{"compound": "rock salt lead selenide", "space_group": "Fm-3m, cubic", "system": "Pd_i defect", "method": "HSE06", "distance from the Pd atom to its nearest neighbour, Se (charge 0) [Å]": 2.68}